Calculated properties

1. cubic Pb2FeBiO6 (Fm-3m, no. 225): LDA+U highest spin moment of any atom 4.131 μ_B
2. orthorhombic WV3O8 (Immm, no. 71): DFT-HSE06 highest spin moment of any atom 1.802 μ_B
3. CsIrF6 (R-3m), +1.5% uniaxial strain along [0001]: MN15-L highest spin moment of any atom 1.488 μ_B
4. monoclinic SrCaFeN2 (C2/m, no. 12): AK13 highest spin moment of any atom 3.049 μ_B